Task: estimate the WC result for tetragonal HfZrPbSrO6 in #82 (remark: doubtful).
Answer: reciprocal of the direction-averaged inverse hole effective mass 1.849 mₑ

Q: What does PBE+D3(BJ) give for a two-dimensional structure of In6Te3Se2S?
A: The reciprocal of the direction-averaged inverse hole effective mass is 0.586 mₑ.

Q: What does r2SCAN+D3(BJ) give for SiBr4 in P21/c (-1.5% uniaxial strain along [001]) (remark: doubtful)?
A: The reciprocal of the direction-averaged inverse hole effective mass is 2.809 mₑ.

Task: estimate the PW91 result for rhombohedral AlGa3P3As in #160 ((11-20) plane strained biaxially by -1.5%).
Answer: reciprocal of the direction-averaged inverse hole effective mass 0.253 mₑ

Task: estimate the DFT (PBE) result for orthorhombic MoW2O9 in #65 ((100) plane strained biaxially by -0.8%) (remark: doubtful: the gap is so narrow that the bands may be inverted).
Answer: reciprocal of the direction-averaged inverse hole effective mass 1.920 mₑ

Task: estimate the DFT-LDA result for ScAlO3 in R3 (remark: doubtful).
Answer: reciprocal of the direction-averaged inverse hole effective mass 1.340 mₑ

Task: estimate the vdW-DF-C09 result for yavapaiite-type SnBaP2O8 (-1.5% [010] uniaxial strain) (remark: doubtful).
Answer: reciprocal of the direction-averaged inverse hole effective mass 1.931 mₑ

Q: What does DFT (PBE) give for hexagonal GaInBi2O6 in #187?
A: The reciprocal of the direction-averaged inverse hole effective mass is 1.351 mₑ.

Task: estimate the DFT (PBE) result for orthorhombic ferric titanate in #36 (+3% [100] uniaxial strain).
Answer: reciprocal of the direction-averaged inverse hole effective mass 1.594 mₑ, maximum local spin moment 3.869 μB, ΔE vs. the undeformed cell 4.536 meV/atom and uniaxial stress (+ tensile, − compressive) 4.214 GPa

Task: estimate the DFT (PBE) result for tetragonal SnSi4Ge5 in #119 (remark: doubtful: the gap is so narrow that the bands may be inverted).
Answer: reciprocal of the direction-averaged inverse hole effective mass 0.089 mₑ

Task: estimate the LAK result for Cs2CdPbBr6 in Fm-3m (-2% biaxial strain in the (001) plane).
Answer: reciprocal of the direction-averaged inverse hole effective mass 0.499 mₑ

Q: What does DFT (PBEsol) give for Sr2ScNbO6 in Amm2 (remark: doubtful)?
A: The reciprocal of the direction-averaged inverse hole effective mass is 1.465 mₑ.